First-principles data

| compound | space group | functional | J_peak (forward tunnelling) [log₁₀ of A/cm²] | tunnelling resistance at zero bias [log₁₀ of Ω cm²] | tunneling current density at 0.3 V reverse bias [log₁₀ of A/cm²] |
|---|---|---|---|---|---|
| ordered Bi2Se1.5S1.5 | #26 | Kwant, on bands from HSE06 with spin-orbit coupling | -2.5 | 0.2 | 1.9 |
| BeInGaSnAs4 | #82 | Kwant, on bands from HSE06 with spin-orbit coupling | 3.6 | -5.1 | 5.1 |